Computed values

When TaCp(CO)3 adsorbed on Si-terminated TaSi2(10-12) is calculated with rev-vdW-DF2 (remark: the surface itself rearranges), the shortest bond from adsorbate Ta to surface Si is 2.69 Å, the shortest bond from adsorbate Ta to surface Ta is 3.28 Å, the shortest bond from adsorbate C to surface Ta is 2.08 Å, the shortest bond from adsorbate C to surface Si is 2.14 Å, the shortest bond from adsorbate O to surface Ta is 2.13 Å and the longest Ta-C bond length within the adsorbate is 2.66 Å.